Simulation summary

Q: What does r2SCAN meta-GGA give for an interstitial manganese atom (Mn_{i}) in Al7BN8 [Cm] (ordered alloy)?
A: The distance from the Mn atom to its nearest neighbour, N (charge +4) is 1.86 Å, the distance from the Mn atom to its nearest neighbour, N (charge +3) is 1.94 Å, the distance from the Mn atom to its nearest neighbour, N (charge +2) is 1.90 Å, the distance from the Mn atom to its nearest neighbour, N (charge +1) is 1.91 Å and the distance from the Mn atom to its nearest neighbour, B (charge -1) is 1.70 Å.

Q: What does DD-RSH-CAM give for Mn on Sc's site in ScAl7N8 [Cm] (an ordered alloy)?
A: The distance from the Mn atom to its nearest neighbour, N (charge +3) is 1.87 Å, the displacement of the Mn atom from the lattice site (charge +3) is 0.02 Å, the distance from the Mn atom to its nearest neighbour, N (charge +2) is 1.87 Å, the displacement of the Mn atom from the lattice site (charge +2) is 0.03 Å, the distance from the Mn atom to its nearest neighbour, N (charge +1) is 1.90 Å and the displacement of the Mn atom from the lattice site (charge +1) is 0.02 Å.

Task: estimate the DD-RSH-CAM result for an interstitial manganese atom (Mn_{i}) in GaAl7N8 [Cm] (ordered alloy).
Answer: distance from the Mn atom to its nearest neighbour, N (charge +4) 1.95 Å, distance from the Mn atom to its nearest neighbour, N (charge +3) 1.94 Å, distance from the Mn atom to its nearest neighbour, N (charge +2) 2.03 Å, distance from the Mn atom to its nearest neighbour, N (charge +1) 2.07 Å, distance from the Mn atom to its nearest neighbour, N (charge 0) 1.91 Å and distance from the Mn atom to its nearest neighbour, N (charge -1) 1.90 Å